Calculated properties

Formula, Space group, Case, Method, Result
MgV2Ga4, I4/mmm, -, r2SCAN+D3(BJ), D(E) averaged from about 0.4 eV below to about 0.4 eV above EF 0.492 states/eV per atom
AgCu8In3, P3m1, "Ge atom occupying an In lattice site (next to 3 Ag, 12 Cu and 1 In), 1 of 9 replaced", DFT (r2SCAN), D(E) averaged from about 0.4 eV below to about 0.4 eV above EF 0.295 states/eV per atom
MgSc4C2S, P-6m2, -, optB86b-vdW, D(E) averaged from about 0.4 eV below to about 0.4 eV above EF 0.516 states/eV per atom
Ti4P3, I-43d, "neutral P-on-Ti antisite defect, 28-atom supercell", DFT (PBEsol), D(E) averaged from about 0.4 eV below to about 0.4 eV above EF 0.602 states/eV per atom
Nb5Mo5Si6, P1, "neutral N interstitial, 32-atom cell", BEEF-vdW, D(E) averaged from about 0.4 eV below to about 0.4 eV above EF 0.599 states/eV per atom
Mn2FeMoO6, R3, "N atom occupying an O lattice site (site 1 of 2), 1 of 24 replaced", DFT (PBEsol), D(E) averaged from about 0.4 eV below to about 0.4 eV above EF 0.581 states/eV per atom; spin polarization around the Fermi energy -38.38 %; total spin magnetic moment of the cell 36.11 μ_B; maximum spin magnetic moment on a single atom 3.540 μ_B
BaNi4O8, R-3m, -, rMS-RPBEl, D(E) averaged from about 0.4 eV below to about 0.4 eV above EF 0.480 states/eV per atom; spin polarization around the Fermi energy 24.32 %; maximum spin magnetic moment on a single atom 1.506 μ_B
YPtSi, Pnma, "Zr substituting for Y, 1 in 8", MVS, D(E) averaged from about 0.4 eV below to about 0.4 eV above EF 0.361 states/eV per atom
La3BiO, R-3m, -, HSEsol, D(E) averaged from about 0.4 eV below to about 0.4 eV above EF 0.835 states/eV per atom
MgGa5, R32, "neutral Ga vacancy (next to 10 Ga and 2 Mg), 24-atom cell", WC, D(E) averaged from about 0.4 eV below to about 0.4 eV above EF 0.382 states/eV per atom
LiAg4Zn4, I4/mmm, -, HSE03, D(E) averaged from about 0.4 eV below to about 0.4 eV above EF 0.241 states/eV per atom
BaAgO2, P4/mmm, -, DFT-LDA, D(E) averaged from about 0.4 eV below to about 0.4 eV above EF 0.258 states/eV per atom